Q: What does LAK + Boltzmann transport with a constant mean free path give for BaAl₂Ge₂ (barium aluminum germanide) (I4/mmm, no. 139) (r2SCAN structure) (remark: the same calculation in r2SCAN missed its lab check)?
A: The nH(295 K) from the magnitude of the mean Hall coefficient is 0.454 ×10²² cm⁻³ and the Hall mobility μH at 295 K per nanometer of mean free path is 2.53 cm²/Vs.

Task: estimate the r²SCAN+rVV10 result for the band of the O-H stretch of hydrogen-bonded OH bonded to Ge (one mode per cell) at the reacting site after the step O-H* + Hf(NMe2)4 → O-Hf(NMe2)3* + HNMe2 on Ge(100)-(2×1) surface made up of H–Ge–Ge–OH dimers with all OH groups on one side of the row (1.3 nm² cell) (remark: the product may have lower forms).
Answer: average bond length for the stretching mode 0.994 Å, Cartesian IFC between the bonded atoms in the bond direction 35.1 eV/Å² and hydrogen-to-nitrogen distance in the hydrogen bond 1.83 Å

Q: What does rev-vdW-DF2//r²SCAN+rVV10 give for the reaction Ta(NMe2)5 → Ta(NMe2)4* + NMe2* (Ta(NMe2)5 = pentakis(dimethylamido)tantalum) on clean Cu(111) surface (0.88 nm² cell) (remark: r2SCAN+rVV10 missed its lab check on barriers; crowded by its periodic images)?
A: The activation energy from the adsorbed state is 1.39 eV and the transition-state energy relative to the separated reactants is 0.36 eV.

Q: What does B2GP-PLYP-D3(BJ)//ωB97X-D3(BJ) give for gaseous WSF2 (name: difluorosulfidotungsten) (remark: not checked against measurements; spin-contaminated)?
A: The first vertical ionization energy is 8.94 eV and the IE_ad is 8.81 eV.

Q: What does detailed balance with unit sticking on rev-vdW-DF2 give for SiH3N(CH3)2 adsorbed on Si-terminated HfSi(210) (axes b < c < a) (remark: this method missed its lab check on binding energies)?
A: The common logarithm of the desorption rate coefficient k_des in s⁻¹ at 200 °C is 0.3, the common logarithm of the desorption rate coefficient k_des in s⁻¹ at 300 °C is 3.4 and the common logarithm of the desorption rate coefficient k_des in s⁻¹ at 400 °C is 5.7.

Task: estimate the r²SCAN ΔSCF on r²SCAN+rVV10 geometries result for a surface In atom (bonded to 3 As; 0.7 Å below the surface's top heavy atom; one of 6 alike) of clean (110)-oriented InAs surface.
Answer: In 3d5/2 CLS relative to the substrate component 0.30 eV, initial-state term of ΔEB(In 3d5/2) relative to the substrate line 0.17 eV and In 3d5/2 final-state shift vs. the substrate line 0.13 eV

Q: What does r²SCAN give for [0001](112̄0) slip in TiB₂ (titanium boride) (P6/mmm, no. 191) (between atomic planes 1.51 Å apart) (remark: not checked against measurements)?
A: The γ_usf, relaxed parallel as well as perpendicular to the slip plane is 4496 mJ/m² and the position of the unstable stacking fault as a fraction of the slip vector (normal and lateral relaxation) is 0.5.

Task: estimate the r²SCAN result for an O atom (bonded to 2 In and 2 Zn; 3.53 Å from the defect) at an O vacancy (charge 0; the missing O was bonded to 1 In and 3 Zn; nearest metals In at 1.7 Å, Zn at 1.8 Å, Zn at 1.9 Å, Zn at 2.3 Å and Zn at 3.4 Å) in a-InZnO (In:Zn = 1:3) (remark: such values missed their lab check; a learned potential made the glass).
Answer: NQCC C_Q for ¹⁷O 2.82 MHz and electric field gradient asymmetry parameter 0.67

Task: estimate the rev-vdW-DF2 result for the reaction cyclo[CH2CH2CH2CH2CH2]* → cyclo[CH2CH2CH2CH2CH]* + H* on Rh(111) (remark: not checked against measurements).
Answer: energy change of the surface reaction, each species adsorbed on its own -0.03 eV

Q: What does PBEsol on r²SCAN+rVV10 geometries give for a freestanding (1̄11)-oriented monoclinic Hf₀.₅Zr₀.₅O₂ (P21/c) thin film with a thickness of 5 cation layers (Hf and Zr in alternate planes, 2×1 cell, bare) (remark: not checked against measurements)?
A: The surface energy σ (mean of both faces) is 1.13 J m-2, the ΔE vs. bulk monoclinic (P21/c) is 309.5 meV per cation and the unsigned vacuum potential jump ΔV_vac between opposite faces is 0.00 eV.

Task: estimate the ωB97M-V//r²SCAN+rVV10 result for the etch step (*Si)GeH3 → *SiH + GeH2(g) (GeH2 leaving) on Si(111) covered by 1 ML H (one per top Si atom) (1.15 nm² cell) (remark: r2SCAN+rVV10 missed its lab check on barriers; a lower path may exist; the products lie above the transition state; the saddle covers only part of the step).
Answer: reaction barrier 1.57 eV and overall energy barrier, desorption included (largest energy rise from any state to any later state) 2.04 eV

Task: estimate the transition-state theory on rev-vdW-DF2//r²SCAN+rVV10 result for tricarbonyl(trimethylenemethane)ruthenium adsorbed on a full inhibitor layer of butanethiol (bound by BuSH + OH* → C4H9S* + H2O; 3.8 per nm²) on non-crystalline RuO₂ skin on Ru(0001) carrying 3.8 OH groups per nm² (native oxide of ruthenium, modelled) (1.57 nm² cell) (remark: not checked against measurements; its electronic state is in doubt; one patch of a glass that a learned potential made; with estimated vibrations).
Answer: lg(k_des/s⁻¹), molecular desorption, T = 150 °C 12.5

Q: What does r²SCAN give for an O atom (bonded to 3 In and 1 Ga; 2.68 Å from the defect) at interstitial H (charge -1; as H on metal; nearest metals In at 1.8 Å, In at 2.0 Å, Ga at 3.2 Å, In at 3.3 Å and Zn at 3.5 Å) in amorphous In-Ga-Zn oxide (In:Ga:Zn = 10:1:1) (remark: such values missed their lab check; a learned potential made the glass; usually not the lowest form at this charge)?
A: The NQCC C_Q for ¹⁷O is 2.98 MHz and the electric field gradient asymmetry parameter is 0.59.

Q: What does r²SCAN+rVV10 give for iPrOH adsorbed on bare Mo(110) (coverage 0.89 per nm², intact)?
A: The substrate deformation energy E_def,sub is 0.09 eV, the molecular deformation energy on adsorption is 0.09 eV, the interaction energy of the deformed adsorbate and surface is -1.38 eV and the ΔEc,nl on adsorption (nonlocal dispersion term) is -0.38 eV.

Task: estimate the PBE0-D3(BJ)//ωB97X-D3(BJ) result for the gas-phase dissociative electron attachment e⁻ + InMe2(OSiH3) → InMe(OSiH3) + CH3⁻ (remark: not checked against measurements).
Answer: thermochemical onset at 0 K 2.61 eV

Task: estimate the rev-vdW-DF2 result for S substituting for Se in free-standing monolayer GaSe (remark: a lower bound, as the guest's own compounds aren't counted; not checked against measurements).
Answer: neutral defect formation energy under Ga-rich conditions, with μ_S referenced to α-S -1.26 eV and neutral defect formation energy under Se-rich conditions, with μ_S referenced to α-S -0.20 eV